First-principles data

optB88-vdW//rev-vdW-DF2 gives the reaction CH3C(C)CH* → CH3CC* + CH* on Si-terminated TaSi2(10-12) (remark: the same calculation in rev-vdW-DF2 missed its lab check) an E_a from the adsorbed reactant of 1.69 eV.
RPBE//rev-vdW-DF2 predicts that the elementary step Ru(cyclo[CCHCHCHCH])(C₂H₅)(CO)₂(ads) → Ru(C₂H₅)(CO)₂(ads) + cyclo[CCHCHCHCH](ads) on the Ru(101̄5) surface (remark: the top lies below the separated reactants or products) has an E_a from the adsorbed reactant of -0.02 eV.
RPBE//rev-vdW-DF2 gives the elementary step CH₂OH* + * → CHOH* + H* on Mo(111) an E_a from the adsorbed reactant of 0.67 eV.
RPBE//rev-vdW-DF2 predicts that *SiF₃I → *SiF₂I + *F on t-MoSi₂(112) (tetragonal phase, Si-terminated) (remark: only an estimate, as no saddle converged; the reactant is unbound in this method, so this means little) has an E_a from the adsorbed reactant of 0.96 eV.
RPBE//rev-vdW-DF2 predicts that the elementary step CH₃NHCH₂* + * → CH₃NHCH* + H* on Rh(111) has an E_a from the adsorbed reactant of 0.57 eV.
rev-vdW-DF2 predicts that SiClN(CH₃)₂* → N(CH₃)₂* + SiCl* on Si-terminated C54-TiSi₂(111) (remark: this method missed its lab check) has an E_a from the adsorbed reactant of 0.54 eV.
r2SCAN+rVV10//rev-vdW-DF2 gives CH₂NH₂* dissociation into CH₂* + NH₂* on the silicon-terminated (210) surface of TiSi (b < c < a setting) (remark: the same calculation in rev-vdW-DF2 missed its lab check) an E_a from the adsorbed reactant of 1.09 eV.
RPBE//rev-vdW-DF2 predicts that the reaction Cu(cyclo[CH2CH2CHCHCH2CHCHCH])* → Cu* + cyclo[CH2CH2CHCHCH2CHCHCH]* on Al-terminated θ-CuAl2(001) (remark: the saddle has no imaginary mode on a rigid slab; the surface itself rearranges) has an E_a from the adsorbed reactant of 0.49 eV.
rev-vdW-DF2 gives AlClF* → AlF* + Cl* on Al/Rh-terminated RhAl(110) (remark: this method missed its lab check) an E_a from the adsorbed reactant of 0.25 eV.
r2SCAN+rVV10//rev-vdW-DF2 predicts that the reaction cyclo[CH2CH2CH2CH2CH2]* → cyclo[CH2CH2CH2CH2CH]* + H* on Al-terminated Al3Ti(110) (remark: the same calculation in rev-vdW-DF2 missed its lab check) has an E_a from the adsorbed reactant of 1.53 eV and a saddle-point energy with respect to the gaseous reactant of 1.16 eV.
r2SCAN+rVV10//rev-vdW-DF2 predicts that the reaction SiH2Cl* → SiHCl* + H* on Si-terminated PtSi(011) (axes b < a < c) (remark: the same calculation in rev-vdW-DF2 missed its lab check) has an E_a from the adsorbed reactant of 0.54 eV.
r2SCAN+rVV10//rev-vdW-DF2 gives AlBrCl* → AlCl* + Br* on Al/Sc-terminated Al₃Sc(111) (remark: the same calculation in rev-vdW-DF2 missed its lab check) an E_a from the adsorbed reactant of 0.13 eV.
r2SCAN+rVV10//rev-vdW-DF2 gives the reaction CCC* → C2* + C* on Al/Ir-terminated IrAl(110) (remark: the same calculation in rev-vdW-DF2 missed its lab check) an E_a from the adsorbed reactant of 1.25 eV.
RPBE//rev-vdW-DF2 predicts that TaF* → Ta* + F* on Al-terminated Al₃Ta(110) has an E_a from the adsorbed reactant of 1.13 eV.
rev-vdW-DF2 gives Me-amd ligand loss from AlH(Me-amd)* to give AlH* and Me-amd* on the (111) surface of iridium (Me-amd: N,N'-dimethylacetamidinate) (remark: this method missed its lab check; a bond is so stretched that an adsorbate may be little more than its pieces) an E_a from the adsorbed reactant of 0.69 eV.